Calculated properties

gas-phase reaction HfCp2Cl2 + SiH(OSiH3)3 → Hf(Si(OSiH3)3)Cp2Cl + HCl, second reactant: a molecular model of a hydride; surface modeled: silica | transition-state theory with Eckart tunneling on ωB97M-V//ωB97X-D3(BJ) (remark: not checked against measurements) | log10 of the rate constant in cm³ molecule⁻¹ s⁻¹ (100 °C, high-pressure limit): -44.9 | log10 of the rate constant in cm³ molecule⁻¹ s⁻¹ (200 °C, high-pressure limit): -39.0 | log10 of the rate constant in cm³ molecule⁻¹ s⁻¹ (300 °C, high-pressure limit): -35.0 | log10 of the rate constant in cm³ molecule⁻¹ s⁻¹ (400 °C, high-pressure limit): -32.2
clean ruthenium (0001) surface, reaction SiMe2(nOct)(NMe2) → SiMe2(nOct)* + NMe2* (SiMe2(nOct)(NMe2) = (dimethylamino)dimethyl(octyl)silane), in-plane cell area 1.57 nm² | rev-vdW-DF2//r²SCAN+rVV10 (remark: not checked against measurements) | reaction energy (from the separated reactants to the adsorbed products, with the surface annealed): -2.38 eV
amorphous In-Ga-Zn-O (In:Ga:Zn = 2:3:1), Ga atom (with a share of the trapped electrons; neighbours O at 1.86, 1.92 and 1.94 Å; nearest metal In at 2.70 Å; 3.41 Å from the defect) at interstitial H (charge -1; as a hydroxyl; nearest metals Zn at 2.5 Å, Ga at 2.6 Å, In at 2.8 Å, In at 2.9 Å and In at 3.0 Å) | LAK on r²SCAN geometries (remark: such values missed their lab check; a learned potential made the glass; metals trap two of the electrons, and in HSE06 such forms are almost never as stable as charge +1; includes a lasting rearrangement of the glass) | quadrupole coupling C_Q of ⁷¹Ga: -19.2 MHz | field-gradient asymmetry η: 0.14
amorphous In-Ga-Zn-O (In:Ga:Zn = 4:1:1), In atom (bonded to 5 O and 1 H; to 6 O without the defect; 2.19 Å from the defect) at an O vacancy holding two H (charge +2; as one H on metal and a hydroxyl; the missing O was bonded to 3 In and 1 Ga; nearest metals In at 2.2 Å, In at 2.2 Å, In at 2.3 Å, Ga at 2.4 Å and In at 3.1 Å) | r²SCAN (remark: not checked against measurements; a learned potential made the glass; without the cell's charged background, about 0.2 eV higher per unit of positive charge; with the core hole its sign may differ) | initial-state In 1s binding-energy shift (relative to its element's mean in the defect-free film): 0.29 eV | initial-state In 1s binding-energy shift (relative to the same atom without the defect): 0.41 eV
Si, complex formed by a monovacancy and H at an interstitial site, charge 0, spin 1/2, about Cs symmetry, nucleus: Si with 4 Si at 2.35 to 2.36 Å, 5.89 Å from the atom with the most spin | DD-PBE0 on HSE06 geometries (remark: the isotropic part lacks core polarization) | isotropic ²⁹Si hyperfine coupling a: -12.3 MHz | axial ²⁹Si hyperfine coupling b (A∥ = a + 2b): -1.95 MHz
non-polar orthorhombic (Pbcn) HfO2 with Zn on 9.38% of the cation sites and compensating vacancies on 4.69% of the O sites, stress-free, one quasi-random Hf29Zn3O61 cell | GGA-PBEsol (remark: not checked against measurements) | shortest edge of the pseudocubic cell: 4.912 Å | middle edge of the pseudocubic cell: 5.197 Å | longest edge of the pseudocubic cell: 5.690 Å
isolated neutral Ca–Ba atom pair, unrestricted formalism, lowest electronic state obtained | scalar-relativistic MP2 (remark: unlike r2SCAN's) | net number of unpaired spins (1 Å apart): 2 | net number of unpaired spins (1.4 Å apart): 2
Ir [Fm-3m], Ag migration by the vacancy mechanism, on Ir's site, paired with a vacancy of Ir | r²SCAN (remark: not checked against measurements) | migration barrier (in all three dimensions): 2.56 eV | top of the highest hop in which the guest moves (above the lowest guest-vacancy pair): 1.08 eV | solute-vacancy binding energy (positive if they attract): 0.20 eV
the aqueous oxidation of the Si-Ge bond of SiH(SiH3)2-GeH3 (a cluster model of SiGe) by H2O2, 3 further explicit waters, etchant at 1 mol/L, multistep oxidation | ωB97M-V/C-PCM//B3LYP-D4 (remark: this method missed its lab check; the change with temperature is unreliable; ωB97M-V's barriers for Ge and SiGe are far above those from measured etch rates) | log10 of the Eyring rate per bond in s⁻¹ (80 °C, 1 mol/L of etchant): -10.2
bare Cu(111), Si atom (bonded to 2 Cl, and to 3 Cu of the surface) of intact adsorbed SiCl2, coverage 1.14 per nm² | RPBE ΔSCF on r²SCAN+rVV10 geometries (remark: its lab check passed, but had no case like this; at best metastable, as a reacted form is lower) | core-level Si 2p3/2 binding energy (from the Fermi level, calibrated to one measured line): 100.40 eV
amorphous In-Ga-Zn-O (In:Ga:Zn = 4:2:3), Zn atom (bonded to 3 O and 1 H; to 4 O without the defect; 1.71 Å from the defect) at an O vacancy holding one H (charge +1; as H on metal; the missing O was bonded to 1 In, 1 Ga and 2 Zn; nearest metals Zn at 1.9 Å, Zn at 2.0 Å, Ga at 2.9 Å, Ga at 3.0 Å and In at 3.7 Å) | HSE06 on r²SCAN geometries (remark: such values missed their lab check; a learned potential made the glass; includes a lasting rearrangement of the glass) | quadrupole coupling C_Q of ⁶⁷Zn: 23.7 MHz
amorphous Si3N4 surface with 4.3 NH2 nm⁻² and 4.3 NH nm⁻², reaction N-H* + ZrCp(NMe2)3 → N-Zr(C5H5)(NMe2)2* + HNMe2 (ZrCp(NMe2)3 = (cyclopentadienyl)tris(dimethylamido)zirconium), in-plane cell area 1.16 nm² | r²SCAN+rVV10 (remark: its edge-sharing tetrahedra may be unusually reactive; one patch of a glass that a learned potential made; the slab has a lower form) | length of the new Zr-N bond in the product: 2.11 Å